DFT results

Li3AgGa2Al3 (P-62m) by r²SCAN+rVV10 => electronic DOS in a window of about ±0.4 eV centered on the Fermi energy 0.263 states/eV per atom
(001) Ca2Ir2GaAl surface (C2/c), 8.3 Å thick film by BLYP (remark: doubtful: it includes the strain energy of another functional's geometry) => surface energy σ 0.9 J/m^2
Hg2Zn2SeTe3 (P-4m2), Cl substituting for Te (next to 2 Hg and 2 Zn), 1 in 12 by r²SCAN+D4+SOC (remark: doubtful: it includes the strain energy of another functional's geometry) => energy of substitution 0.0 eV
Y6Bi2SbO6 (Fmmm) by PBEsol (remark: doubtful: it relaxed to a cell whose proportions differ from the given one's by over 8%) => calculated VBM–CBM gap 0.0 eV